First-principles data

| Formula | System | Theory | Remark | Bulk energy difference ΔE, parent phase minus monoclinic (P21/c) phase [meV per cation] |
|---|---|---|---|---|
| a free-standing (111) film of 2 cation layers cut from polar orthorhombic (Pca21) HfO2 | polar axis c, 1×2 cell, with 1 × (O²⁻ added on the positive face and O²⁻ taken off on the negative face) per 90 Å² cell, faces named by its polarization as cut | PBEsol on r²SCAN+rVV10 geometries | not checked against measurements | 60.0 |
| a free-standing (001) film of 8 cation layers cut from non-polar orthorhombic (Pbcn) ZrO2 | indexed on a 5.0 × 5.6 × 5.2 Å cell, bare | LDA on r²SCAN+rVV10 geometries | not checked against measurements | 198.1 |
| a free-standing (100) film of 8 cation layers cut from tetragonal (P42/nmc) Hf0.5Zr0.5O2 | indexed on a 3.6 × 3.6 × 5.2 Å cell, Hf and Zr in alternate planes, with 1 × (O replaced by NH) on each face per 37 Å² cell | PBEsol on r²SCAN+rVV10 geometries | not checked against measurements | 106.7 |